DFT results

compound & functional & remark & E$_{TS}$ − E$_{IS}$, with the adsorbed reactant as initial state [eV] & E$_{TS}$ relative to the gas-phase reactant [eV] \\
\hline
the reaction SiCl2(CH3)2* → SiCl2CH3* + CH3* on Ru(0001) & r2SCAN+rVV10//rev-vdW-DF2 & the same calculation in rev-vdW-DF2 missed its lab check; the path may rise further; only an estimate, as no saddle converged; further bonds break past the saddle & 0.21 & -0.72 \\